Calculated properties

Q: What does SCAN give for monoclinic SnSi7Ge2 in Cm (remark: doubtful: it includes the strain energy of another functional's geometry)?
A: The energy of mixing from SnGe9 and SnSi9 in the Imm2 structure is 17.45 meV/atom.